Simulation summary

- bare Si(100), with buckled dimers (p(2×2)), reaction TaCl5 → TaCl4* + Cl* (dissociative adsorption), 1.18 nm² cell: r2SCAN+rVV10 (remark: this method missed its lab check on barriers; a lower path may exist; no saddle was found; the barrier from the intact adsorbed state is unknown) energy barrier from the path's initial state 0.00 eV
- hydroxylated α-cristobalite SiO₂(101) with 4.9 single silanols per nm², reaction O-Sb(OEt)2* + H2O → O-Sb(OH)(OEt)* + EtOH (co-reactant's ligand exchange; following O-H* + Sb(OEt)3 → O-Sb(OEt)2* + EtOH; the grafted Sb is bonded to one O of the surface), 1.63 nm² cell: HSE06-D3(BJ)//r2SCAN+rVV10 (remark: r2SCAN+rVV10 missed its lab check on barriers) activation barrier relative to the adsorbed state 1.02 eV, E_TS − E(separated reactants) 0.25 eV, E_b,rev referenced to the adsorbed products 0.05 eV, overall kinetic barrier for reaction and desorption (largest cumulative climb between any state and a later one) 1.04 eV
- Ge(111), with one H on each top Ge atom, etch step (*Ge)SiCl3 + H2O(g) → *GeH + SiCl3(OH)(g) (H2O breaking the last Si-Ge back bond), 1.25 nm² cell: r2SCAN+rVV10 (remark: this method missed its lab check on barriers) activation barrier relative to the adsorbed reactants 1.58 eV, energy of the transition state with respect to the infinitely separated reactants 1.36 eV, reverse activation barrier with respect to the adsorbed final state 2.16 eV, overall barrier height (greatest energy of any state above any preceding one, desorption steps included) 1.58 eV
- clean amorphous InGaZnO₄ surface, etch step NF3(g) → F (on 2 Zn) + NF2 (on 1 O) (NF3 breaking its N-F bond), 1.16 nm² cell: rev-vdW-DF2//r2SCAN+rVV10 (remark: not checked against measurements; one patch of a glass that a learned potential made) activation barrier relative to the adsorbed reactants 0.17 eV, energy of the transition state with respect to the infinitely separated reactants -0.16 eV, reverse barrier 1.58 eV, E_a,overall (largest value of later-state energy minus earlier-state energy) 0.17 eV
- β-Si3N4(0001) with 6.0 OH and 6.0 NH per nm², etch step (*N)2(*NH)Si(OH) + H2O(g) + H2O(g) → (*N)(*NH)Si(OH)2 + *NH + H2O(g) (H2O breaking the Si-N back bond (to *N), with a second H2O as the proton's relay), 1.50 nm² cell: HSE06-D3(BJ)//r2SCAN+rVV10 with a ωB97M-V cluster correction (remark: r2SCAN+rVV10 missed its lab check on barriers; the surface is metastable, as it has a lower form) activation barrier relative to the adsorbed reactants 2.31 eV, energy of the transition state with respect to the infinitely separated reactants 1.18 eV, reverse barrier height (from an intermediate state) 1.20 eV
- amorphous HfOF₂, ligand transfer F* + BCl3 → Cl* + BFCl2, which hands Cl to a top Hf atom (originally bonded to 6 F), 1.39 nm² cell: ωB97M-V//r2SCAN+rVV10 (remark: r2SCAN+rVV10 missed its lab check on barriers; a lower path may exist; one site of one small amorphous model; the barrier may be largely the molecule's release from another site) activation barrier relative to the adsorbed state 0.55 eV, E_TS − E_separated reactants -0.17 eV, reverse barrier height referenced to the adsorbed products 0.54 eV
- clean GaAs(001)-β2(2×4), reaction PH2C(CH3)3(g) → PHC(CH3)3* + H* (dissociative adsorption) at the two atoms of one dimer (bare As and bare As), the dimer is a top one, 2.55 nm² cell: r2SCAN+rVV10 (remark: this method missed its lab check on barriers; the adsorbed state is at another site) activation barrier relative to the adsorbed state 1.79 eV
- hydroxylated hexagonal La2O3(0001), with 10.0 OH per nm², reaction O-ZrCl3* + H2O → O-ZrCl2(OH)* + HCl (co-reactant's ligand exchange; following O-H* + ZrCl4 → O-ZrCl3* + HCl; the grafted Zr is bonded to one O and two OH of the surface), 1.20 nm² cell: HSE06-D3(BJ)//r2SCAN+rVV10 (remark: r2SCAN+rVV10 missed its lab check on barriers; the barrier may be largely the molecule's release from another site) activation barrier relative to the adsorbed state 1.16 eV, E_TS − E(separated reactants) 0.22 eV, E_b,rev from an intermediate state 0.24 eV, overall kinetic barrier for reaction and desorption (largest cumulative climb between any state and a later one) 1.67 eV